DFT results

PBEsol+D3 gives cubic LAO [Pm3̄m] (remark: doubtful) a hole effective mass (harmonic mean over directions) of 0.882 m₀. WC predicts that monoclinic ordered Cd₀.₂₅Mg₀.₇₅Se₀.₅S₀.₅ [Pm] (2/2 SL) has a hole effective mass (harmonic mean over directions) of 0.639 m₀. PBE gives trigonal HfGeSi₄C₆ [P3m1] (1/1 SL) a hole effective mass (harmonic mean over directions) of 0.635 m₀. PBE gives hexagonal HfSi₂C₃ [P6₃mc] a hole effective mass (harmonic mean over directions) of 0.520 m₀. LDA gives tetragonal ordered Mg₀.₅Zn₀.₅O [P4/mmm] a hole effective mass (harmonic mean over directions) of 0.731 m₀. AM05 gives orthorhombic NaAgAu₂O₂ [Cmme] (1/1 SL) (remark: doubtful) a hole effective mass (harmonic mean over directions) of 0.693 m₀. PBE gives orthorhombic Y₂TlInO₂Se₂ [Pmm2] (1/1 SL) a hole effective mass (harmonic mean over directions) of 1.155 m₀. LDA predicts that orthorhombic ordered K₀.₅Na₀.₅LiTe [Pmma] (1/1 SL) has a hole effective mass (harmonic mean over directions) of 0.514 m₀. LDA gives tetragonal ordered AlP₀.₅As₀.₅ [P4̄m2] a hole effective mass (harmonic mean over directions) of 0.285 m₀. PBE predicts that monoclinic ordered Mg₀.₅Zn₀.₅PbTe₂ [Cm] has a hole effective mass (harmonic mean over directions) of 0.678 m₀. r2SCAN gives cubic BaSrHfSnO₆ [F4̄3m] (1/1 SL) (remark: doubtful) a hole effective mass (harmonic mean over directions) of 1.199 m₀. PBEsol predicts that tetragonal Cs₂SnPbCl₆ [P4/mmm] (1/1 SL) has a hole effective mass (harmonic mean over directions) of 0.117 m₀.